Crystal & Symmetry & System & Functional & Remark & Result \\
\hline
amorphous multicomponent oxide with In, Ga and Zn cations in a mole ratio of 3:1:2 & - & O atom (neighbours Ga at 1.87 Å (which has 4 O), Zn at 1.98 Å (4 O), Zn at 1.99 Å (4 O), In at 2.54 Å (4 O); 3.35 Å from the defect) at an O vacancy (charge 0; the missing O was bonded to 2 In and 1 Ga; nearest metals Ga at 1.5 Å, In at 1.8 Å, In at 2.5 Å, Ga at 3.4 Å and Zn at 3.5 Å) & HSE06 ΔSCF on r2SCAN geometries & not checked against measurements; a learned potential made the glass & oxygen 1s core-level binding energy minus its mean value in the film without defects 0.38 eV \\
3-atom rhodium nucleus on the clean RuAl(110) surface & - & not reacted with the substrate & r2SCAN+rVV10 & this method missed its lab check; the slab's magnetism may be an artefact; the heaped form may be barely stable, or a saddle & energy of the heaped or upright form less the flat-lying form 2.37 eV \\
low quartz (silica) & - & Au in an interstitial position, charge +2, spin 1/2, about C2 symmetry, nucleus: O with 2 Si at 1.57 to 1.64 Å, 4.17 Å from the atom with the most spin, mean of 2 alike & HSE06 & - & ¹⁷O hyperfine coupling (Axx + Ayy + Azz)/3 -0.42 MHz; ¹⁷O dipolar hyperfine coupling T (A∥ = a_iso + 2T) -1.11 MHz; ¹⁷O quadrupole coupling constant -5.32 MHz; quadrupole asymmetry parameter 0.14; spin density integrated over the atom's Voronoi cell 0.006 electrons; PAW-sphere p spin population of the atom 0.005 electrons \\
monoclinic ZrO2 & P21/c & interstitial C & DD-RSH-CAM & a further charge may be stable; a lower state may be missing; this method missed its lab check & highest thermodynamically stable charge state 4 e; lowest charge state that is stable 0.00 e \\